[RPBE] diffusion of the interstitial N along the coincidence interface of Al3Sc(111) with Ru(0001), domain matching at 3:13 surface unit cells, 16.1° twist, Ru carrying strains of 2.7% and 2.7% (remark: the same calculation in r2SCAN missed its lab check; an idealized interface): energy of the defect at the boundary minus that of the same defect in bulk Al3Sc = -0.59 eV